Computed values

cesium fluorosilicate (Cs₂SiF₆) [No. 225]
functional: DFT (PBEsol)
static dielectric constant κ: 5.7

L12 TiPt3 [Pm-3m]
functional: EAM (force field)
remark: without LO-TO splitting
top zone-centre optical mode: 240 cm^-1

Sn₄Ag₃Au [No. 10], cell parameters taken from AuCu₃Sn₄
functional: DFT (PBEsol)
density of states within about 0.2 eV of the Fermi energy: 0.286 states/eV per atom

V₃WSe₄Te₄ [No. 156]
functional: DFT-LDA
density of states within about 0.4 eV of the Fermi energy: 0.544 states/eV per atom
DOS spin polarization near E_F: -16.01 %
largest local magnetic moment (spin contribution): 0.814 μB

AlGa₂SbAs₂ [No. 119]
functional: DFT (PBEsol)
remark: without LO-TO splitting
top zone-centre optical mode: 354 cm^-1

TaY₃O₇ [No. 20], ε_[010] = -2%, uniaxial
functional: HSE06@PBE
calculated band-gap energy: 5.52 eV

ReWSn₂S₈ [No. 25]
functional: PET-OMat-S (machine-learned potential)
bulk modulus: 39 GPa

BiAuSSe [No. 160]
functional: optB88-vdW
density of states within about 0.2 eV of the Fermi energy: 0.259 states/eV per atom
average Fermi velocity: 4.111 10⁵ m/s

SnZrTe₄, two-dimensional crystal
functional: DFT (PBEsol)
WF: 5.19 eV

SnZrSr₂O₆ [No. 87]
functional: MACE-MPA-0 (machine-learned potential)
E_f: -2.90 eV per atom

Mn₄La₃Si₆ [No. 164]
functional: DFT (PBE)
cell length a: 4.014 angstrom
lattice parameter c: 18.60 angstrom

RuSTe [No. 8]
functional: DFT (r2SCAN)
remark: doubtful: it includes the strain energy of another functional's geometry
E_f: -0.29 eV per atom

Mo₂W [No. 12], +2% (001) biaxial strain
functional: PET-OMAD-S (machine-learned potential)
E_strained − E_unstrained: 14.67 meV atom⁻¹
half-trace of the in-plane stress tensor (compression negative): 7.399 GPa

Li5AgCl6 [C2/m], +1% biaxial strain in the (010) plane
functional: DFT-LDA
longest center-to-vertex distance in the Cl coordination polyhedron: 2.659 angstrom
out-of-plane strain normal to (010): -0.794 %

Pt₂PdS₃ [No. 36]
functional: PET-MAD-S 1.6 (machine-learned potential)
remark: without LO-TO splitting
top zone-centre optical mode: 445 cm^-1

SiMoN₂ [No. 123]
functional: DFT (PBEsol)
volume: 9.7 Å³ per atom